Na2AgF4 [P21/c] by GW (G0W0 from r2SCAN) → computed direct gap Eg^dir 4.63 eV, quasi-particle pole strength at the valence band top 0.77, Z_CBM 0.77
cubic Ba2LaFeO6 [Fm-3m] by HSE06 → computed direct gap Eg^dir 2.66 eV
monoclinic FrNb(PO4)2 [C2/m] by HSE06 → computed direct gap Eg^dir 4.34 eV, computed E_gap with SO coupling 4.18 eV, computed SOC-corrected minimum direct gap 4.31 eV
CaLa3Co2O8 [Cm] by HSE06 → computed direct gap Eg^dir 1.78 eV
rhombohedral LiTl3U3S8 [R-3m] by HSE06 → computed direct gap Eg^dir 2.29 eV
monoclinic Fe4(PO4)3 [Cc] by r2SCAN+U → computed direct gap Eg^dir 0.79 eV
monoclinic Ba2PtRhO6 [C2/m] by HSE06 → computed direct gap Eg^dir 0.33 eV
BaCuHgF6 [C2] by r2SCAN+U → computed direct gap Eg^dir 3.65 eV, computed E_gap with SO coupling 3.56 eV
Cs2ThSnTe4 [P2/m] by HSE06 → computed direct gap Eg^dir 1.56 eV, computed E_gap with SO coupling 1.27 eV, computed SOC-corrected minimum direct gap 1.50 eV
triclinic YbPt(CO3)2 [P-1] by HSE06 → computed direct gap Eg^dir 0.99 eV
trigonal ordered Cs1.5RbNa0.5As [P3m1] by r2SCAN+rVV10 → computed direct gap Eg^dir 0.41 eV
rhombohedral Yb2MgRuO6 [R-3] by HSE06 → computed direct gap Eg^dir 1.89 eV